Simulation summary

* tetragonal (P42/nmc) Hf0.5Zr0.5O2 with Ce on 37.5% of the cation sites, stress-free, one quasi-random Ce12Hf10Zr10O64 cell: r2SCAN+rVV10 (remark: the tetragonal cell is distorted, and is tetragonal only on average) density 7.822 g/cm³, effective polar phonon frequency 217 cm-1
* oxygen vacancy in amorphous In–Ga–Zn–O (In:Ga:Zn = 4:1:1): HSE06 (relaxed in HSE06) (remark: a learned potential made the glass; not checked against measurements) standard deviation over sites of the lowest single-hop barrier (charge +2, the vacancy moves) 0.24 eV
* single Mn atom on freestanding 1T-HfS2 monolayer with one S vacancy in the top S layer, as adsorbed, incident from above, supercell with 47 atoms in the sheet: HSE06+rVV10 on r2SCAN+rVV10 geometries (remark: the spin state depends on the k-mesh) highest filled level relative to the vacuum (on the atom's side) -4.96 eV, lowest empty level relative to the vacuum (on the atom's side) -4.57 eV
* vacant Si site near the interface between a pseudomorphic Si0.75Ge0.25 layer and its Si(001) substrate, 4.8 Å into the Si0.75Ge0.25 from interface 1, at a site bonded to 4 Si, Fermi level at the VBM of Si0.75Ge0.25, against Si: HISS (remark: one site in one model; includes a wider rearrangement of the stack; not checked against measurements) formation energy (charge 0) 4.31 eV, formation energy (charge -2) 5.95 eV
* fragmentation of adsorbed CH3CH into CH3 and CH adspecies on Si-terminated Mo5Si3(110): RPBE//rev-vdW-DF2 (remark: not checked against measurements) reaction energy (each species adsorbed separately) 0.16 eV
* amorphous HfO2 with 6.7 OH per nm², reaction O-H* + HfCl4 → O-HfCl3* + HCl at a full inhibitor layer of ethanethiol (bound by EtSH + OH* → C2H5S* + H2O; 3.3 per nm²), 1.19 nm² cell: rev-vdW-DF2//r2SCAN+rVV10 (remark: not checked against measurements; one patch of a glass that a learned potential made; the separated products may be too high) reaction energy (from the separated reactants to the separated products) -0.45 eV
* Cu2O(100) surface bearing 5.6 bridging OH groups per nm², representing the native oxide of copper, reaction [C4H9S]* + HfCl4 → Cl* + [C4H9S]HfCl3 at a full inhibitor layer of butanethiol (bound by BuSH + OH* → C4H9S* + H2O; 5.6 per nm²), less one molecule per cell,, 1.43 nm² supercell: HSE06-D3(BJ)//r2SCAN+rVV10 (remark: not checked against measurements) reaction energy (from the separated reactants to the separated products) 1.37 eV
* initially bare cubic TaN(100), after replacing 1.3 N per nm² by O, 0.77 nm² cell: rev-vdW-DF2//r2SCAN+rVV10 (remark: a rebuilt layer, which a real surface needn't reach; r2SCAN+rVV10's magnetism here may be an artefact; the starting surface has a lower form) work function 4.27 eV, change in work function from the unmodified surface 0.76 eV
* a free-standing (100) film of 8 cation layers cut from rock salt (Fm-3m) MgO, 2×2 cell, with 1 H2O taken up on each face per 35 Å² cell: one-shot HSE06 on r2SCAN+rVV10 orbitals and geometries (remark: this method missed its lab check; sensitive to the arrangement of H; the k-mesh can miss a band edge) ionisation energy (from the bulk band edge, mean of both faces) 6.33 eV
* amorphous In-Ga-Zn-O (In:Ga:Zn = 1:4:1), In atom (bonded to 5 O; 3.08 Å from the defect) at an O vacancy holding one H (charge -1; as H on metal; the missing O was bonded to 3 Ga; nearest metals Ga at 1.5 Å, Ga at 1.6 Å, Ga at 2.1 Å, Ga at 2.7 Å and Ga at 3.4 Å): LAK on r2SCAN geometries (remark: such values missed their lab check, which had only other elements; a learned potential made the glass; metals trap two of the electrons, and in HSE06 such forms are almost never as stable as charge +1) quadrupole coupling C_Q of ¹¹⁵In 289 MHz
* α-quartz germanium oxide in #152, W(i) defect: r²SCAN distance from the W atom to its nearest neighbour, O (charge +4) 1.73 Å, distance from the W atom to its nearest neighbour, O (charge +2) 1.77 Å
* scandium-doped wurtzite AlN (16.7% of cation sites) with dopants filling consecutive basal planes in turn, no applied stress or strain, Al40Sc8N48 cell, mono-domain: r2SCAN+rVV10 piezoelectric constant e33 1.55 C/m², piezoelectric constant e31 -0.55 C/m², piezoelectric constant e15 -0.36 C/m², piezoelectric constant e31,f of a clamped film -1.14 C/m²
* zincblende indium(III) phosphide, B(In) defect, charge state q = 0: GGA-PBEsol distance from B to P (the 4 nearest P) 2.08 Å, stretching force constant between B and P (the 4 nearest P) 3.8 eV/Å²
* Ti2AlN in P63/mmc, Cu on Al's site: r²SCAN (remark: not checked against measurements) solution energy (against bulk Cu and bulk Al) 1.12 eV
* Se diffusion along the Σ9 (221)[1-10] symmetric tilt grain boundary in fcc Ag: RPBE (remark: the same calculation in r2SCAN missed its lab check) migration barrier of the pair of substitutional Se and a vacancy on Ag sites (along [1-10]) 0.20 eV, migration barrier of the pair of substitutional Se and a vacancy on Ag sites (along [11-4]) 0.48 eV, migration barrier of the Se interstitial or interstitialcy (along [1-10]) 0.39 eV, migration barrier of the Se interstitial or interstitialcy (along [11-4]) 0.64 eV
* hexagonal ruthenium metal in #194, substitutional Al-Al pair on Ru sites, periodic simulation cell of 96 sites: RPBE on rescaled r2SCAN geometries (remark: the same calculation in r2SCAN missed its lab check on indium's pairs in Cu and Ag; the interaction reaches far, so further shells and periodic images may matter) binding energy (of the most stable configuration found, positive if they attract) 0.085 eV